DFT results

| formula | symmetry | case | functional | remark | result |
|---|---|---|---|---|---|
| K2AcSbS4 | P2/m | - | HSE | - | calculated band gap 2.1 eV |
| AuIn3As2Te2 | P-4m2 | +4.5% shear strain between [110] and [001] | r²SCAN | - | calculated band gap 0.0 eV |
| cubic MgMn4Sn | F-43m | - | SevenNet-0 (machine-learned potential) | - | V/N 14 A^3/atom |
| orthorhombic Ir2AuZn4 | Cmmm | - | r²SCAN-L | doubtful: it includes the strain energy of another functional's geometry | formation energy per atom -0.3 eV per atom |